## 4H-SiC, B on the C site adjacent to Be on the Si site, ground-state configuration in each charge state
DFT-HSE06 results
remark: the pair may not be bound; not checked against measurements
formation energy change ΔE_form at the VBM for defect charge -3 and a -1.5% hydrostatic change in cell volume: 102 meV
formation energy change ΔE_form at the VBM for defect charge -3 and a +1.5% hydrostatic change in cell volume: -107 meV
formation enthalpy change of the defect in charge state -3 with +2% equibiaxial strain in the (001) plane, Fermi energy at the valence-band edge: -568 meV
change in defect formation energy at -1% strain under uniaxial stress along [100] for charge state -3, most favorable orientation, Fermi level at the VBM: -155 meV
change in defect formation energy at +1% strain under uniaxial stress along [100] for charge state -3, most favorable orientation, Fermi level at the VBM: -166 meV